First-principles data

crystal; space group; case; method; remark; result
gas-phase reaction ZnCl(OEt) → ZnCl(OH) + C2H4; -; -; PBE0-D3(BJ); -; "magnitude of the transition state's imaginary frequency 1663 cm-1; C-H distance in the transition state (breaking bond) 1.492 Å; O-C distance in the transition state (breaking bond) 1.750 Å; O-H distance in the transition state (forming bond) 1.173 Å"
bare Ag(111); -; ordered monolayer of the phosphonic acid C4H11O3P (R-PO(OH)2 → RPO3H* + ½ H2, R = butyl); optB88-vdW on rev-vdW-DF2 geometries; "not checked against measurements; a small difference, which magnifies errors"; "reaction energy per added molecule (on going from 3.47 to 3.97 per nm², negative if favourable) -2.1 eV; reaction energy per added molecule (on going from 3.97 to 4.63 per nm², negative if favourable) -1.1 eV"
a-In–Ga–Zn–O with cation ratio In:Ga:Zn = 1:3:2; -; nearest metal to an H on metal at an O vacancy holding two H (charge +2); LAK on r²SCAN geometries; "such values missed their lab check; a learned potential made the glass; some sites include a lasting rearrangement of the glass"; "size of the quadrupole coupling C_Q of ⁷¹Ga (mean over 6 sites where that is Ga) 13.2 MHz; size of the quadrupole coupling C_Q of ⁷¹Ga (lowest of 6 sites where that is Ga) 7.3 MHz; size of the quadrupole coupling C_Q of ⁷¹Ga (highest of 6 sites where that is Ga) 19.4 MHz; scatter (1σ) of the size of the quadrupole coupling C_Q of ⁷¹Ga (over 6 sites where that is Ga) 4.3 MHz"
wurtzite AlN with Zn on 8.33% of the cation sites and Hf on 8.33% of the cation sites; -; (0001) film at +1% biaxial strain, one quasi-random Al40Zn4Hf4N48 cell, single domain; r²SCAN+rVV10; this method missed its lab check; piezoelectric constant d33,f of a clamped film (along its normal) 6.66 pm/V
Ge-substituted Pca2₁ ZrO₂, 6.25% of cation sites; -; Zr₃₀Ge₂O₆₄ SQS (one configuration), (111) film, in-plane strain -1% biaxial, single domain, long axis labelled 1, polarization axis labelled 3 with its sense taken from the fluorite parent; PBEsol; not checked against measurements; "piezoelectric constant e33 -2.14 C/m²; piezoelectric constant e31 -2.18 C/m²; piezoelectric constant e32 -2.34 C/m²; piezoelectric constant e15 -0.37 C/m²; piezoelectric constant e24 1.00 C/m²"
I-adsorbed Al(111) (θ = 3.6 I/nm², initially adsorbate-free surface); -; reaction I(g) → I(surface), surface unit cell of 0.83 nm²; RPBE//r²SCAN+rVV10; r2SCAN+rVV10 missed its lab check; mean reaction energy (from zero up to this coverage) -2.01 eV
Mo₂N; I4₁/amd, No. 141; Si_Mo, rich limits from the elemental reference phases or the onset of spontaneous vacancy formation, neglecting secondary compound phases; r2SCAN; "not checked against measurements; the host's order may not be its lowest; the perfect host can distort, which makes this less sure; may not be converged with the cell's size"; "solution energy (Mo-rich, Si from bulk Si) 0.21 eV; solution energy (N-rich, Si from bulk Si) 0.19 eV"
gaseous SnMe3(OiPr); -; name: isopropoxotrimethyltin; ωB97M-V//ωB97X-D3(BJ); -; change in the cation's energy on relaxing from the neutral's geometry -0.53 eV
body-centred cubic Mo(110) contact with a 3-atomic-layer rocksalt-structure TiN(111) interlayer, N-terminated; -; stack given from the bottom up, 10/9/10 in-plane cell matching, maximum strain 0.9%, parallel close-packed rows; r2SCAN; an idealized interface; "interlayer spacing (between the TiN and the upper Mo) 1.25 Å; shortest N-Mo distance (between the TiN and the upper Mo) 2.07 Å; shortest Ti-Mo distance (between the TiN and the upper Mo) 2.86 Å"
dissociation of adsorbed HI into adsorbed H and I on Al/Ir-terminated IrAl(110); -; -; rev-vdW-DF2; the saddle is mainly another motion than the bond's breaking; "I-H distance in the transition state (breaking bond) 1.66 Å; magnitude of the transition state's imaginary frequency (rigid slab) 25 cm-1; net Bader charge on the adsorbate in the transition state 0.17 e; zero-point correction to the forward barrier -0.01 eV"
gas-phase reaction RhHBr2 → RhBr + HBr; -; -; ωB97M(2)//PBE0-D3(BJ); "not checked against measurements; a ground state's spin is unsure; spin-orbit coupling is treated only roughly"; reaction enthalpy at 298 K 135.2 kJ/mol
O vacancy near the SiO₂/Si₀.₇₅Ge₀.₂₅(001) interface, Si₀.₇₅Ge₀.₂₅ coherently strained to Si; -; 0.3 Å from the interface 1 plane, in Si₀.₇₅Ge₀.₂₅, coordinated to 2 Si; HSE06; one site in one model; "net spin moment (charge state 0) 0.00 μB; shortest distance across the vacancy, Si-Si (charge state 0) 2.60 Å"
Ru(0001) with a quarter monolayer of atomic oxygen adsorbed at hcp hollows in a (2×2) arrangement; -; "C atom (bonded to H, N and C; one of 2 alike) of intact adsorbed pyridine, surface coverage 0.99 nm⁻²"; PBEsol ΔSCF on r²SCAN+rVV10 geometries; its lab check passed, but had no case like this; core-level C 1s binding energy (from the Fermi level, calibrated to one measured line) 284.99 eV
aqueous half-reaction [MnO3(OH)] + e⁻ ⇌ [MnO3(OH)]⁻; -; -; LC-ωPBE-D3(BJ)/SMD//B3LYP-D4 with no outer waters and a literature proton hydration energy; "the same calculation in ωB97M-V/SMD missed its lab check; the method's mean absolute error on like measurements is 0.44 V"; standard reduction potential vs SHE 1.94 V
N on O's site in amorphous In-Ga-Zn oxide (In:Ga:Zn = 1:1:4); -; at an O site originally bonded to Zn at 1.87 Å, Zn at 1.92 Å, Zn at 1.93 Å, In at 2.24 Å, Fermi level at the conduction band minimum, against ½N2 and ½O2; r2SCAN; "a learned potential made the glass; not checked against measurements, and a related check on crystals missed; one site in one model; in a larger cell the conduction band may take its electrons"; formation energy (charge -1) 4.40 eV
gas-phase reaction NbO(OMe)3 → NbO(OMe)2 + OMe; -; -; a collision-limit estimate on PBE0-D3(BJ); not checked against measurements; "log10 of an upper bound on the high-pressure rate constant in s⁻¹ (200 °C) -28.0; log10 of an upper bound on the high-pressure rate constant in s⁻¹ (300 °C) -19.7; log10 of an upper bound on the high-pressure rate constant in s⁻¹ (400 °C) -13.9"
the reaction H2* → 2 H* on Si-terminated C54-TiSi2(111); -; -; rev-vdW-DF2; not checked against measurements; reaction energy (each species adsorbed separately) -0.47 eV
aqueous Ga-As scission with H₃PO₄ as the etching species (Ga(OH)₂(H₂O)-AsH₂ cluster for GaAs); -; 6 extra explicit H2O, [etchant] = 1 M, incoming ligand coordinates to the metal first; PBE0-D3(BJ)/SMD//B3LYP-D4; "this method missed its lab check; the metal has fewer neighbors than in many solids, so may react far more easily than its film; the metal may hold too few waters; ωB97M-V's barriers on metals are below measured ones"; "Gibbs energy barrier at 25 °C (largest rise from the reactants or any minimum reached first) 73.5 kJ/mol; log10 of the Eyring rate per bond in s⁻¹ (25 °C, 1 mol/L of etchant) -0.1"
substitutional N on the O site in amorphous In-Ga-O (In:Ga = 3:1); -; O site originally coordinated by two Ga at 1.81 and 1.99 Å and one In at 2.10 Å; HSE06; "a learned potential made the glass; not checked against measurements, and a related check on crystals missed; the RPA puts such levels lower in energy; one site in one model; includes a lasting rearrangement of the glass"; transition level below conduction band (+1/-1) 0.31 eV
InGaZnO₄ in the amorphous state; -; "O atom (bonded to 2 In and 2 Zn; 2.94 Å from the defect) at an O vacancy (charge 0; the missing O was bonded to 1 In, 1 Ga and 1 Zn; nearest metals In at 1.8 Å, Zn at 1.9 Å, Ga at 2.3 Å, In at 2.9 Å and In at 3.5 Å)"; r2SCAN; "not checked against measurements; a learned potential made the glass; with the core hole its sign may differ"; "initial-state O 1s binding-energy shift (relative to its element's mean in the defect-free film) -0.46 eV; initial-state O 1s binding-energy shift (relative to the same atom without the defect) 0.01 eV"
a-In–Ga–Zn–O with cation ratio In:Ga:Zn = 1:2:1; -; "Ga atom (neighbours O at 1.82, 1.87, 1.89 and 1.89 Å; nearest metal Zn at 2.79 Å; 3.69 Å from the defect) at interstitial H (charge 0; as H on metal; nearest metals Zn at 1.6 Å, Ga at 2.6 Å, Zn at 3.2 Å, Ga at 3.4 Å and In at 3.4 Å)"; LAK on r²SCAN geometries; "a learned potential made the glass; the structure isn't a minimum in HSE06; the isotropic part lacks core polarization; this form is never the stable one in HSE06"; "isotropic ⁶⁹Ga hyperfine coupling -50.5 MHz; principal ⁶⁹Ga hyperfine value (smallest in size) -47.8 MHz; principal ⁶⁹Ga hyperfine value (middle in size) -51.0 MHz; principal ⁶⁹Ga hyperfine value (largest in size) -52.5 MHz"
amorphous Al2O3 on amorphous InGaZnO4; -; "Al atom (bonded to 3 O at 1.72 to 1.77 Å and 1 N at 1.87 Å; bonded to the added N; 0.5 Å into the amorphous Al2O3 from the interface) at an O vacancy with added NH (charge +2; 1.4 Å into the amorphous InGaZnO4 from the interface) in a stack"; HSE06 ΔSCF; "atoms' shifts narrowly missed their lab check; one small model of the interface; includes a wider rearrangement of the stack; the passivant doesn't stay bonded at the defect; the frozen core made Al's shifts 12% off in test molecules"; core-level Al 2p binding-energy shift (relative to the mean line inside the amorphous Al2O3 without the defect) 0.42 eV
Mo; Im3̄m, No. 229; Pᵢ; RPBE; "not checked against measurements; may not be converged with the cell's size"; formation energy relative to that of P's most stable site 3.47 eV
(111) twin in NiSi (MnP prototype); -; -; RPBE; "not checked against measurements; the cut leaves faces that lie above the crystal's plain ones"; work of separation 2.44 J/m²